| Compound | Space group | Case | Theory | Mean distance to the nearest neighbour [Å] | Distance between the film's outermost nuclei [Å] | Shortest distance between two atoms [Å] |
|---|---|---|---|---|---|---|
| Sc2Ge | P4/nmm | (001) surface, 22.3 Å film | r2SCAN meta-GGA | 2.852 | 19.99 | 2.797 |